Calculated properties

fluorite-type NbH2; linear response in r²SCAN; e-ph coupling parameter λ from the r²SCAN meta-GGA: 0.45
Gd2Y3P4 in P-3m1; r²SCAN+rVV10; D_calc: 5.33 g cm⁻³; crystal binding energy relative to isolated atoms: 5.63 eV/atom; DOS(EF): 0.171 per eV per atom